First-principles data

r2SCAN run on Tl3RhO6 (space group #148) finished: mean Bader charge (Tl) = 1.53 e, mean Bader charge (Rh) = 1.50 e, mean Bader charge (O) = -1.02 e
r2SCAN run on Zr5Pt (space group #123) finished: mean Bader charge (Zr) = 0.42 e, mean Bader charge (Pt) = -1.87 e
r2SCAN run on MgPd5Pt6 (space group #71) finished: mean Bader charge (Mg) = 1.65 e, mean Bader charge (Pd) = 0.05 e, mean Bader charge (Pt) = -0.31 e
r2SCAN run on Sr8Mg (space group #139) finished: mean Bader charge (Sr) = 0.26 e, mean Bader charge (Mg) = -2.09 e
r2SCAN run on LaAuAl3 (space group #107) finished: mean Bader charge (La) = 1.45 e, mean Bader charge (Au) = -3.09 e, mean Bader charge (Al) = 0.55 e
r2SCAN+U run on Sc2AlMoO6 (space group #146) finished: mean Bader charge (Sc) = 2.09 e, mean Bader charge (Al) = 2.59 e, mean Bader charge (Mo) = 1.93 e, mean Bader charge (O) = -1.45 e
r2SCAN+rVV10 run on C3H6N4O (space group P21/c) finished: mean Bader charge (C) = 0.65 e, mean Bader charge (H) = 0.18 e, mean Bader charge (O) = -1.20 e, mean Bader charge (N) = -0.46 e
r2SCAN+U run on YInMo2O8 (space group P-3m1) finished: mean Bader charge (Y) = 2.34 e, mean Bader charge (In) = 0.93 e, mean Bader charge (Mo) = 2.77 e, mean Bader charge (O) = -1.10 e